Simulation summary

Ti2OTe2 (I4/mmm, #139) by r2SCAN+D4 -> ρ 5.37 g/cm³, DOS at EF 0.36 per eV per atom